First-principles data

At the r2SCAN level, CoFe [P-6m2] (-1% biaxial strain in the (0001) plane) shows a magnetic moment of 2.31 μB/atom. As measured, unstrained CoFe (phase not stated) has a saturation moment per atom of 2.4 μB (293 K).

According to rigid-ion Morse (force field), Ba2O6SnTi [P4/mmm] (uniaxial strain ε = +2.4% along [001]) has an average volume per atom of 13.6 Å³ per atom.

At the LDA+U level, fluorite cadmium difluoride [Fm-3m] shows a GH of 36.23 GPa, a Young's modulus (Voigt–Reuss–Hill average) of 99.31 GPa, an elastic stiffness c11 of 203.7 GPa, an elastic stiffness c12 of 89.64 GPa and an elastic stiffness c44 of 26.52 GPa. In experiments on CdF2 (Fm-3m), the shear modulus is 33 GPa, the C11 is 184 GPa (fluorite, single crystal, 295 K), the C12 is 66.74 GPa (fluorite, single crystal, 300 K, ultrasonic) and the C44 is 21.75 GPa (fluorite, single crystal, 300 K, ultrasonic).

According to PET-OMat-S (machine-learned potential), BePS4Y3 [P-43m] has a bulk modulus of 71 GPa.